Simulation summary

1. Cr$_2$WMo$_2$O$_{12}$ (Pbcn): r²SCAN bulk modulus B$_0$ 45 GPa
2. NbGa$_2$Al (I$\bar{4}$m2): r²SCAN bulk modulus B$_0$ 139 GPa
3. Cu$_2$Si$_2$S$_5$ (Cmc2$_1$): r²SCAN+rVV10 bulk modulus B$_0$ 63 GPa
4. Ba$_2$La$_3$ZnS$_4$ (I4/mmm): r²SCAN bulk modulus B$_0$ 55 GPa
5. Ni$_4$Zn$_2$AlGe (P4/mmm): GGA-PBEsol bulk modulus B$_0$ 176 GPa
6. LaHgSn2P2 (P-3m1): r²SCAN bulk modulus B$_0$ 37 GPa
7. Ga$_2$GeSiSe$_2$ (R3m): r²SCAN+rVV10 bulk modulus B$_0$ 39 GPa
8. MgZr$_4$C$_2$N$_3$ (Immm): r²SCAN bulk modulus B$_0$ 226 GPa
9. GdLuAl$_2$O$_6$ (Pmn2$_1$): r²SCAN bulk modulus B$_0$ 212 GPa
10. Ga$_3$Zr$_8$Si$_5$Te$_8$ (P$\bar{4}$m2): GGA-PBEsol bulk modulus B$_0$ 102 GPa
11. RbPb$_2$BiSe$_4$ (R$\bar{3}$m): r²SCAN+rVV10 bulk modulus B$_0$ 41 GPa
12. NaCa$_3$CeV$_3$O$_{13}$ (P1): r²SCAN+U bulk modulus B$_0$ 76 GPa
13. Ta26C27 (Fm-3m): r²SCAN bulk modulus B$_0$ 325 GPa
14. PdSbO4 (I41md): r²SCAN bulk modulus B$_0$ 195 GPa
15. Tl4SiCS6 (P-1): r²SCAN+rVV10 bulk modulus B$_0$ 20 GPa
16. KCu2AsS4 (I-42m): r²SCAN+rVV10 bulk modulus B$_0$ 56 GPa
17. MoN (P63/mmc): r²SCAN bulk modulus B$_0$ 372 GPa [experimental value: MoN (δ, hexagonal): bulk modulus = 345 GPa]
18. Dy$_4$Cu$_6$S$_9$ (P$\bar{3}$m1): r²SCAN bulk modulus B$_0$ 71 GPa
19. Y$_3$Pd$_2$ (R$\bar{3}$): r²SCAN bulk modulus B$_0$ 71 GPa
20. HfOSe (P2$_1$3): r²SCAN+rVV10 bulk modulus B$_0$ 145 GPa
21. thortveitite-type cadmium pyrovanadate: r²SCAN bulk modulus B$_0$ 95 GPa
22. La$_3$As$_2$S (Immm): r²SCAN bulk modulus B$_0$ 74 GPa
23. iridium ditelluride (P$\bar{3}$m1): r²SCAN+D4 bulk modulus B$_0$ 61 GPa [experimental value: bulk modulus = 126 GPa]
24. La$_2$Ta$_2$O$_7$Cl$_2$ (P4$_2$/m): GGA-PBEsol bulk modulus B$_0$ 73 GPa
25. In$_2$SiSe$_4$ (I222): r²SCAN+rVV10 bulk modulus B$_0$ 22 GPa
26. Pd$_5$Hg$_2$Ge (P4/mmm): GGA-PBEsol bulk modulus B$_0$ 164 GPa
27. strontium pyroniobate (Fd$\bar{3}$m): r²SCAN bulk modulus B$_0$ 158 GPa
28. BaLaZr$_3$Os$_2$SnS (P4/nmm): r²SCAN bulk modulus B$_0$ 84 GPa
29. Na$_{14}$Cd$_3$Sb$_4$O$_{20}$ (P$\bar{1}$): r²SCAN bulk modulus B$_0$ 82 GPa
30. Cu4Al (I4/m): r²SCAN bulk modulus B$_0$ 154 GPa
31. ordered Ga$_{0.5}$Al$_{1.5}$O$_3$ (P$\bar{1}$): r²SCAN bulk modulus B$_0$ 199 GPa
32. AgMgPS$_4$ (Pc): r²SCAN+rVV10 bulk modulus B$_0$ 38 GPa